Calculated properties

Compound; Symmetry; Case; Theory; Remark; Formation energy [eV]
Pb₂CdSnTe₄; R3m; neutral missing Pb atom (site 1 of 2), 32-atom host supercell, chemical potentials taken from the elemental phases; HSE06; doubtful: it includes the strain energy of another functional's geometry; 1.6
W₂Mo₃AlN₆; P3m1; neutral missing W atom (site 1 of 2), 48-atom host supercell, chemical potentials taken from the elemental phases; r2SCAN-L; doubtful: it includes the strain energy of another functional's geometry; 0.6
MgScTiS₄; Imma; neutral missing Mg atom, 28-atom host supercell, chemical potentials taken from the elemental phases; r2SCAN; -; 2.3
Cd₆SSe₂Te₃; P4̄m2; neutral Cd antisite on the Te site (site 1 of 2), 24-atom host supercell, chemical potentials taken from the elemental phases; r2SCAN; -; 3.4
ditantalum silicide; Pnma; neutral missing Si atom, 24-atom simulation cell, Si-rich chemical potentials; PBEsol; -; 3.6
In2GaAl3Sb6; P1; neutral Sb vacancy (site 1 of 3), 36-atom cell, from the pure elements; PET-OMAD-S (machine-learned potential); -; 2.5
Hf₃Rh₄In; R3̄m; neutral Hf antisite on the Rh site (8-fold site), 32-atom host supercell, chemical potentials taken from the elemental phases; HSE06; doubtful: it includes the strain energy of another functional's geometry; 3.4
TaRu₃Co₂Al₄; Amm2; neutral missing Ru atom (next to 4 Al, 2 Co, 4 Ru and 4 Ta), 40-atom host supercell, chemical potentials taken from the elemental phases; PET-OMat-S (machine-learned potential); -; 2.0